Computed values

With PBEsol on HSE06 geometries, we obtain for calcium incorporated on the gallium sublattice adjacent to cadmium incorporated on the gallium sublattice (CaGa–CdGa) in wurtzite GaN (#186) (q = +1, S = 3/2, approximately C1 symmetry) (remark: a state with opposed spins is lower; the ground state is unsure) a net spin on all the Ca atoms of 0.05 electrons, a net spin on all the Cd atoms of 0.07 electrons, a net spin on all the Ga atoms of 0.01 electrons and a net spin on all the N atoms of 2.87 electrons. With r2SCAN on HSE06 geometries, we obtain for Ca on Ga's site in beta-Ga2O3 (C2/m) (charge +1, spin 1, on the Ga site with 6 O at a mean 2.00 Å, about C1 symmetry) a net spin on all the Ca atoms of 0.00 electrons, a net spin on all the Ga atoms of -0.04 electrons and a net spin on all the O atoms of 2.05 electrons.